Simulation summary

compound, symmetry, method, result
Mn3WO6, "R-3, #148", r2SCAN+U+rVV10, lowest optical phonon frequency 75 cm⁻¹
Ni2SiO4 (nickel orthosilicate), "Fd-3m, #227", r2SCAN+U, lowest optical phonon frequency 169 cm⁻¹
Pb2Ti3O8, "C2/m, #12", r2SCAN+rVV10, lowest optical phonon frequency 76 cm⁻¹; frequency of the highest optical mode at the Γ point (LO–TO splitting included) 713 cm⁻¹
V3MoO6, R3, r2SCAN+U, lowest optical phonon frequency 205 cm⁻¹
Ba2SmInSe5, "Cmc21, #36", r2SCAN+rVV10, lowest optical phonon frequency 36 cm⁻¹; frequency of the highest optical mode at the Γ point (LO–TO splitting included) 248 cm⁻¹
Y2VO5, "C2/c, #15", r2SCAN+U, lowest optical phonon frequency 60 cm⁻¹
Li4TiO4 (lithium orthotitanate), "Cmcm, #63", r2SCAN+rVV10, lowest optical phonon frequency 110 cm⁻¹; frequency of the highest optical mode at the Γ point (LO–TO splitting included) 865 cm⁻¹
zircon-type gadolinium vanadate, -, r2SCAN+U, lowest optical phonon frequency 88 cm⁻¹
Ca2Au6Si3, R-3c, r2SCAN, lowest optical phonon frequency 31 cm⁻¹; highest zone-centre vibrational wavenumber excluding the longitudinal-optical (LO) shift 336 cm⁻¹; in-phase vibration frequency of Ca and its periodic replicas 150.1 cm⁻¹
Fe2GeO4 (iron orthogermanate), "Fd-3m, #227", r2SCAN+U, lowest optical phonon frequency 147 cm⁻¹
MgV2O5, "Cmcm, #63", r2SCAN+U, lowest optical phonon frequency 99 cm⁻¹
Al2VO5, "Cmcm, #63", r2SCAN+U, lowest optical phonon frequency 137 cm⁻¹